Within PBE, a two-dimensional structure of InGaS2 (remark: doubtful) is found to have an ionization energy of 6.23 eV.